DFT results

At the DFT (r2SCAN) level, GaPtLa [P$\bar{6}$2m, hexagonal] shows a near-Fermi-level density of states (DOS, window half-width ≈ 0.4 eV) of 0.573 states/eV per atom.
According to PBE+D3(BJ), neutral V$_{\mathrm{Te}}$ in HfTe$_2$ (hafnium(IV) telluride) [P$\bar{3}$m1, trigonal] (supercell size: 27 atoms) has a near-Fermi-level density of states (DOS, window half-width ≈ 0.4 eV) of 0.371 states/eV per atom.
According to optB88-vdW, TaZr$_2$HfS$_8$ [P2, monoclinic] (remark: doubtful) has a near-Fermi-level density of states (DOS, window half-width ≈ 0.4 eV) of 0.283 states/eV per atom.
According to DFT (LDA), a neutral Sn vacancy (site 2 of 2) in Sn2Si4C5Ge [P3m1] (36-atom cell) has a near-Fermi-level density of states (DOS, window half-width ≈ 0.4 eV) of 0.164 states/eV per atom.
At the r²SCAN+D3(BJ) level, Sb$_{\mathrm{Se}}$ (site 2 of 3) in Pt$_2$SnSe$_6$ [P$\bar{3}$m1, trigonal] (with 4.17% antimony) shows a near-Fermi-level density of states (DOS, window half-width ≈ 0.4 eV) of 0.190 states/eV per atom.
At the r²SCAN+SOC level, Sn$_{\mathrm{Bi}}$ in zinc-blende gallium bismide (site fraction 1/16) shows a near-Fermi-level density of states (DOS, window half-width ≈ 0.4 eV) of 0.109 states/eV per atom.
At the DFT (PBE) level, Al$_6$Cu [C2/m, monoclinic] shows a near-Fermi-level density of states (DOS, window half-width ≈ 0.4 eV) of 0.394 states/eV per atom.
At the DFT (PBE) level, WRu2IrO8 [Cmmm] shows a near-Fermi-level density of states (DOS, window half-width ≈ 0.4 eV) of 0.611 states/eV per atom.
At the DFT (LDA) level, neutral V$_{\mathrm{Ge}}$ (site 5 of 7) in Ge$_7$C [P$\bar{3}$m1, trigonal] (supercell size: 48 atoms) shows a near-Fermi-level density of states (DOS, window half-width ≈ 0.4 eV) of 0.173 states/eV per atom.
According to DFT (PBE), O$_{\mathrm{N}}$ in HfScCN [R3m, rhombohedral] (with 25% oxygen) has a near-Fermi-level density of states (DOS, window half-width ≈ 0.4 eV) of 0.118 states/eV per atom.
According to WC, a neutral Hf-on-Ta antisite (site 1 of 2) in Hf2Ta2NbC5 [Cm] (30-atom cell) has a near-Fermi-level density of states (DOS, window half-width ≈ 0.4 eV) of 0.270 states/eV per atom.
According to DFT (PBE), Cd$_6$Ca$_2$SiGe [P4mm, tetragonal] has a near-Fermi-level density of states (DOS, window half-width ≈ 0.4 eV) of 0.389 states/eV per atom.